First-principles data

1. SiO₂(101) (α-cristobalite, 4.9 single silanols/nm²), band of the bend of OH bonded to Si (one mode per cell) at the reacting site after the step O-H* + Hf(OEt)4 → O-Hf(OEt)3* + EtOH, 1.6 nm² cell: r²SCAN+rVV10 (remark: not checked against measurements; the product may have lower forms) per-cell infrared absorption intensity for light polarized normal to the surface 6.6 km/mol
2. Si(001)-(2×1):H surface (termination intact outside the sites involved), band of the antisymmetric deformation of GeH3 bonded to Ge (2 modes per cell) at the reacting site after the step Ge2H6(g) → Ge2H5* + H* (at the two atoms of one dimer (bare Si and bare Si)), 2.4 nm² cell: r²SCAN+rVV10 (remark: not checked against measurements; the product may have lower forms) per-cell infrared absorption intensity for light polarized normal to the surface 21 km/mol